| Compound | System | Theory | Remark | Result |
|---|---|---|---|---|
| gas-phase reaction Hf(NEt2)(OMe)3 → Hf(OMe)3 + NEt2 | - | a collision-limit estimate on CCSD(T)//PBE0-D3(BJ) | not checked against measurements | common logarithm of an upper bound on the high-pressure-limit rate constant in s⁻¹ at 200 °C -20.6; common logarithm of an upper bound on the high-pressure-limit rate constant in s⁻¹ at 300 °C -13.3; common logarithm of an upper bound on the high-pressure-limit rate constant in s⁻¹ at 400 °C -8.1 |
| gas-phase reaction [BH2F]2 → 2 BH2F | - | a collision-limit estimate on ωB97M(2)//PBE0-D3(BJ) | not checked against measurements; at the collision or kT/h limit | common logarithm of an upper bound on the high-pressure-limit rate constant in s⁻¹ at 400 °C 13.1 |
| gas-phase reaction SnH2(py) → SnH2 + pyridine | py: pyridine | a collision-limit estimate on ωB97M(2)//PBE0-D3(BJ) | not checked against measurements | common logarithm of an upper bound on the high-pressure-limit rate constant in s⁻¹ at 200 °C 6.2; common logarithm of an upper bound on the high-pressure-limit rate constant in s⁻¹ at 300 °C 8.1; common logarithm of an upper bound on the high-pressure-limit rate constant in s⁻¹ at 400 °C 9.3 |
| gas-phase reaction InMe2 → InMe + Me | - | a collision-limit estimate on CCSD(T)//PBE0-D3(BJ) | not checked against measurements | common logarithm of an upper bound on the high-pressure-limit rate constant in s⁻¹ at 200 °C 5.4; common logarithm of an upper bound on the high-pressure-limit rate constant in s⁻¹ at 300 °C 7.3; common logarithm of an upper bound on the high-pressure-limit rate constant in s⁻¹ at 400 °C 8.7 |